First-principles data

[PBEsol+D3(BJ)] monoclinic dilithium carbonate (space group C2/c, #15) (remark: doubtful: it relaxed to a cell whose proportions differ from the given one's by over 8%): hole effective mass (harmonic mean over directions) = 3.323 m₀
[GGA-PBEsol] tetragonal TaTi2LaO8 (space group I-4m2, #119): hole effective mass (harmonic mean over directions) = 1.253 m₀
[r²SCAN+D3(BJ)-ATM] rhombohedral BiSc2LaO6 (space group R3, #146): hole effective mass (harmonic mean over directions) = 5.788 m₀, isotropic shear modulus μ (Hill approximation) = 68.49 GPa, polycrystalline Young's modulus (Hill) = 174.8 GPa, C11 = 266.9 GPa, C12 = 127.9 GPa
[GLLB-SC] trigonal Ba2NF (space group P-3m1, #164), +3% (0001) biaxial strain (remark: doubtful): hole effective mass (harmonic mean over directions) = 3.225 m₀
[r²SCAN] rhombohedral YKS2 (space group R-3m, #166), uniaxially strained by +0.5% along [11-20]: hole effective mass (harmonic mean over directions) = 0.603 m₀, total energy per atom referenced to zero strain = 0.147 meV per atom, σ_uniaxial (tensile > 0) = 0.412 GPa
[r²SCAN] monoclinic MoVTaO8 (space group Cm, #8), +2% [001] uniaxial strain, lateral dimensions fixed: hole effective mass (harmonic mean over directions) = 2.459 m₀, total energy per atom referenced to zero strain = 2.329 meV per atom, σ_uniaxial (tensile > 0) = 2.611 GPa
[PBE+D3(BJ)] orthorhombic Mo3WS6Se2 (space group Pmm2, #25): hole effective mass (harmonic mean over directions) = 0.766 m₀
[WC] monoclinic SnHfGeSi3N8 (space group Pm, #6), at 4.5 GPa (remark: doubtful): hole effective mass (harmonic mean over directions) = 1.461 m₀
[DFT-LDA] FeGeSiO6 (space group P2) (remark: doubtful): hole effective mass (harmonic mean over directions) = 1.935 m₀
[DFT-LDA] rhombohedral NbTaLi2O6 (space group R3, #146): hole effective mass (harmonic mean over directions) = 2.131 m₀
[GGA-PBE] orthorhombic tungstia (space group Cmcm, #63), -3% [100] uniaxial strain, lateral dimensions fixed (remark: doubtful): hole effective mass (harmonic mean over directions) = 1.642 m₀
[GGA-PBE] monoclinic Mg2GaAlIn2O8 (space group Pm, #6) (remark: doubtful): hole effective mass (harmonic mean over directions) = 3.040 m₀
[PBE+D3(BJ)] tetragonal CaRb2H2Cl2 (space group P4/mmm, #123), in the unit cell of K2CaH2Cl2 (remark: doubtful): hole effective mass (harmonic mean over directions) = 1.857 m₀
[AM05] rhombohedral Sr2SeSO2 (space group R3m, #160): hole effective mass (harmonic mean over directions) = 0.927 m₀
[AM05] tetragonal Sn2SrCaO6 (space group P4/mmm, #123) (remark: doubtful): hole effective mass (harmonic mean over directions) = 1.032 m₀
[DFT-LDA] rhombohedral SnNiI6 (space group R3, #146) (remark: doubtful: the gap is so narrow that the bands may be inverted): hole effective mass (harmonic mean over directions) = 0.992 m₀
[r²SCAN] trigonal B2NP (space group P3m1, #156): hole effective mass (harmonic mean over directions) = 0.316 m₀
[r²SCAN] orthorhombic ordered Sc0.625In0.375N (space group Pmm2, #25): hole effective mass (harmonic mean over directions) = 0.661 m₀
[GGA-PBE] WMoO6 (space group Cmm2), +1% uniaxial strain along [100] (remark: doubtful): hole effective mass (harmonic mean over directions) = 1.842 m₀
[SCAN] ZrHf2S6, isolated sheet: hole effective mass (harmonic mean over directions) = 0.263 m₀
[GGA-PBEsol] orthorhombic InGaMgO4 (space group Imma, #74): hole effective mass (harmonic mean over directions) = 1.349 m₀
[MS2] ScBi2AlO6 (space group R3): hole effective mass (harmonic mean over directions) = 1.011 m₀
[SCAN] tetragonal AlScY2O6 (space group P4/mmm, #123) (remark: doubtful): hole effective mass (harmonic mean over directions) = 0.728 m₀
[r²SCAN] hexagonal MoWS2Se2 (space group P-6m2, #187): hole effective mass (harmonic mean over directions) = 0.717 m₀
[GLLB-SC] trigonal ZnHg2MgS4 (space group P3m1, #156): hole effective mass (harmonic mean over directions) = 0.417 m₀
[DFT-LDA] beta-Zr2N2S, uniaxially strained by -1.5% along [1-100]: hole effective mass (harmonic mean over directions) = 0.449 m₀, total energy per atom referenced to zero strain = 1.968 meV per atom, σ_uniaxial (tensile > 0) = -2.967 GPa
[GGA-PBEsol] rhombohedral HgPbSSe (space group R3m, #160): hole effective mass (harmonic mean over directions) = 0.517 m₀
[GGA-PBE] HfOS (space group P213): hole effective mass (harmonic mean over directions) = 0.606 m₀
[GLLB-SC] rhombohedral zinc silicon nitride (space group R3m, #160): hole effective mass (harmonic mean over directions) = 0.519 m₀
[GGA-PBE] hexagonal AlGaSc2O6 (space group P-6m2, #187): hole effective mass (harmonic mean over directions) = 1.161 m₀
[r²SCAN] trigonal Al3Sc2BN6 (space group P3m1, #156): hole effective mass (harmonic mean over directions) = 1.466 m₀
[GFN1-xTB (tight binding)] monoclinic ordered MoS0.25Se1.75 (space group Cm, #8), +1.6% (100) biaxial strain: hole effective mass (harmonic mean over directions) = 1.231 m₀, total energy per atom referenced to zero strain = 4.937 meV per atom, average in-plane stress (tensile positive) = 2.403 GPa